We ran transition-state theory on optB88-vdW//r²SCAN+rVV10 on HfCl4 adsorbed on a full inhibitor layer of acetic acid (bound by AcOH → C2H3O2* + ½ H2; 7.4 per nm²) on clean W(110) (1.48 nm² periodic slab, gas held at 10 Pa) (remark: not checked against measurements; with estimated vibrations) and found that its log10 of the equilibrium fractional coverage of the molecular (non-dissociated) precursor state at 250 °C, ignoring its reactions is -5.1.
When the ionization of [Cu(H2O)6]²⁺ in water to H⁺ and the conjugate base [Cu(OH)(H2O)5]⁺ is calculated with PBE0-D3(BJ)/SMD//B3LYP-D4 with 12 explicit outer waters (remark: the same calculation in ωB97M-V/SMD missed its lab check; the method's mean absolute error on like measurements is 2.2 log units), the negative base-10 logarithm of the acid dissociation constant at 25 °C is 2.9.